Computed values

compound	space group	case	method	result
LuPtSn	P-62m	(10-10) surface, 12.8 Å film	DFT-r2SCAN	vacuum work function 3.58 eV
trigonal Sn3Co2La9	P-3m1	neutral missing lanthanum atom (v(La)) (14-fold site), 28-atom supercell	DFT-PBEsol	N(E) within ~0.4 eV of E_F 0.895 states/eV per atom